ferroelectric orthorhombic HfO₂, (100) surface, t_film = 7.9 Å by rev-vdW-DF2 -> electron affinity 3.32 eV; vs experimental value: HfO2 (phase not stated): electron affinity 2.5 eV
HfO₄Ti (space group P4̄2₁m, #113), (100) surface, t_film = 7.0 Å by DFT-PBE -> electron affinity 4.99 eV